Computed values

crystal  symmetry  system  method  remark  result  expt.
zinc-blende BeS  F-43m  -  r2SCAN0  -  calculated widest gap near the Fermi level 5.056 eV; calculated gap between filled and empty levels 5.056 eV  band gap 5.5 eV
WRu2Zn  Fm-3m  neutral Zn vacancy, 32-atom cell  vdW-DF3-opt1  -  density of states within about 0.4 eV of the Fermi level 0.360 states/eV per atom  -
tetragonal Ti2Al5  I4/mmm  neutral Al_i, 35 atoms/cell  TPSS  -  density of states within about 0.4 eV of the Fermi level 0.647 states/eV per atom  -
orthorhombic Hf2Zr4CoIn2  Amm2  -  r2SCAN  -  density of states within about 0.4 eV of the Fermi level 0.994 states/eV per atom; energy of mixing from Zr6CoIn2 and Hf6CoIn2 in the P-62m structure 21.98 meV/atom  -
wolframite-type iron(II) molybdate(110)  -  10.7 Å slab  r2SCAN  doubtful: it includes the strain energy of another functional's geometry  surface energy 1.62 J/m²  -
hexagonal Ti6MnP2  P-62m  -  r2SCAN  -  formation energy -0.74 eV per atom  -
trigonal Cs2ThCl6  P-3m1  neutral Cl_i, 27 atoms/cell  rev-vdW-DF2  -  net spin moment of the cell 1 μB; largest spin moment on one atom 0.288 μB  -
cubic CoPSe (cobalt phosphoselenide)  P213  (001) face, 8.3 Å slab  PBEsol  -  ionization energy 4.92 eV  -
GaBP2  P3m1  (11-20) surface, 5.2 Å film  HSE06  -  ionization energy 5.73 eV  -
orthorhombic CdZn3Se4  Amm2  Sb_Se (next to 2 Cd and 2 Zn), 1 in every 16 substituted  r2SCAN  -  substitution energy 2.68 eV  -
monoclinic AgCuNiSn(010)  P21/m  8.6 Å slab  MACE-MPA-0 (machine-learned potential)  -  surface energy 0.83 J/m²  -
tetragonal VMo4Ir5(110)  P4/mmm  3.9 Å slab  HSE06  -  density of states within about 0.2 eV of the Fermi level 0.696 states/eV per atom  -
AgNi2GaF8  Cmmm  neutral Ga-on-Ni antisite, 24-atom cell, from the pure elements  r2SCAN  -  formation energy -0.08 eV  -
hexagonal BaAg2(11-20)  P6/mmm  12.0 Å slab  PBEsol  -  density of states within about 0.2 eV of the Fermi level 0.362 states/eV per atom  -
orthorhombic MgNb2S4(100)  Pnnm  5.7 Å slab  r2SCAN  -  mean distance to the nearest neighbour 2.434 Å; distance between the film's outermost nuclei 5.080 Å; shortest distance between two atoms 2.372 Å  -
monoclinic Ge5As  C2/m  -  HSE06  -  formation energy 0.31 eV per atom  -